{"formula": "Cd1 S1 Sn1 Te1", "sg": "#11", "xc": "rMS-RPBEl", "remark": "doubtful: it includes the strain energy of another functional's geometry", "formation energy per atom [eV atom⁻¹]": -0.25}
{"formula": "Ag-Pt-Co-Al compound AgPt₂CoAl₄", "sg": "#65", "xc": "DFT-PBEsol", "formation energy per atom [eV atom⁻¹]": -0.62}
{"formula": "indium copper aluminum oxide (InCuAl₂O₄)", "sg": "#187", "xc": "DFT (LDA)", "formation energy per atom [eV atom⁻¹]": -2.40}
{"formula": "Ge1 S1 Se1", "sg": "#6", "xc": "DFT (LDA)", "remark": "doubtful: it includes the strain energy of another functional's geometry", "formation energy per atom [eV atom⁻¹]": -0.24}
{"formula": "Au3AsS4", "sg": "I-42m", "xc": "DFT (LDA)", "remark": "doubtful: it includes the strain energy of another functional's geometry", "formation energy per atom [eV atom⁻¹]": 0.05}
{"formula": "Li2HgSnS2Te2", "sg": "P1", "xc": "DFT (r2SCAN)", "formation energy per atom [eV atom⁻¹]": -0.66}
{"formula": "Mo-Co-Pt compound Mo₃Co₃Pt₂", "sg": "#25", "xc": "MACE-MPA-0 (machine-learned potential)", "formation energy per atom [eV atom⁻¹]": 0.06}
{"formula": "Ba4As2S", "sg": "Fd-3m", "xc": "WC", "remark": "doubtful: it includes the strain energy of another functional's geometry", "formation energy per atom [eV atom⁻¹]": -1.29}
{"formula": "Sr10N4SeS3", "sg": "P1", "xc": "SCAN", "remark": "doubtful: it includes the strain energy of another functional's geometry", "formation energy per atom [eV atom⁻¹]": -1.42}
{"formula": "Mg-V-Co compound Mg₃VCo₄", "sg": "#166", "xc": "RPA@r2SCAN", "formation energy per atom [eV atom⁻¹]": 0.12}
{"formula": "Cl5 Cs1 F1 Tc1 Tl1", "sg": "#105", "xc": "hybrid DFT (HSE06)", "remark": "doubtful: it includes the strain energy of another functional's geometry", "formation energy per atom [eV atom⁻¹]": -1.29}
{"formula": "C₆H₁₈Si₂Se", "sg": "#15", "xc": "r2SCAN+rVV10", "formation energy per atom [eV atom⁻¹]": -0.27}
{"formula": "Ti4N2O5", "sg": "I4cm", "xc": "r2SCAN+D3(BJ)-ATM", "formation energy per atom [eV atom⁻¹]": -2.75}
{"formula": "HfFeCd4", "sg": "F-43m", "xc": "DFT (r2SCAN)", "remark": "not the ground state", "formation energy per atom [eV atom⁻¹]": 0.36}
{"formula": "Br2 Cl4 K2 Te1", "sg": "#139", "xc": "DFT-PBEsol", "formation energy per atom [eV atom⁻¹]": -1.26}
{"formula": "nickel oxide (NiO)", "sg": "#225", "case": "spin-polarized, FM", "xc": "DFT (LDA)", "remark": "doubtful: it includes the strain energy of another functional's geometry", "formation energy per atom [eV atom⁻¹]": -0.77, "measured": "NiO (rock salt, Fm-3m): formation enthalpy = -240 kJ/mol"}
{"formula": "ordered Mg₀.₄Hg₀.₄Zn₀.₂Te", "sg": "#160", "xc": "DFT (LDA)", "remark": "doubtful: it includes the strain energy of another functional's geometry", "formation energy per atom [eV atom⁻¹]": -0.32}
{"formula": "CaO4", "sg": "C2/c", "xc": "LAK", "remark": "doubtful: it includes the strain energy of another functional's geometry", "formation energy per atom [eV atom⁻¹]": -1.13}
{"formula": "mercury tin sulfide (HgSnS)", "sg": "#11", "xc": "DFT (r2SCAN)", "remark": "doubtful: it includes the strain energy of another functional's geometry", "formation energy per atom [eV atom⁻¹]": -0.24}
{"formula": "Y-Ti-Au compound YTiAu₆", "sg": "#1", "case": "P1-ordered, unlike-pair fraction 67%", "xc": "WC", "remark": "doubtful: it includes the strain energy of another functional's geometry", "formation energy per atom [eV atom⁻¹]": -0.53}
{"formula": "Ca4CuO5", "sg": "I4/m", "xc": "DFT-PBEsol", "formation energy per atom [eV atom⁻¹]": -2.48}
{"formula": "lanthanum yttrium scandium sulfide (La₂Y₃ScS₉)", "sg": "#156", "xc": "MS1", "remark": "doubtful: it includes the strain energy of another functional's geometry", "formation energy per atom [eV atom⁻¹]": -2.12}
{"formula": "Sc-Zr-Ag compound Sc₄ZrAg", "sg": "#123", "xc": "optB88-vdW", "remark": "doubtful: it includes the strain energy of another functional's geometry", "formation energy per atom [eV atom⁻¹]": -0.07}
{"formula": "magnesium zirconium selenide (MgZrSe₂)", "sg": "#194", "xc": "SOGGA11", "formation energy per atom [eV atom⁻¹]": -1.40}